At the PBEsol on HSE06 geometries level, the point defect Cu_Ti in anatase titanium dioxide (charge -2, spin 1/2, about C2v symmetry, nucleus: Ti with 6 O at 1.85 to 2.01 Å, 3.72 Å from the atom with the most spin, mean of 2 alike) (remark: hardly checked against measurements for such a metal) shows a ⁴⁷Ti Fermi contact term a_iso of -0.77 MHz and a dipolar hyperfine constant T for ⁴⁷Ti (A∥ = a_iso + 2T) of -0.49 MHz.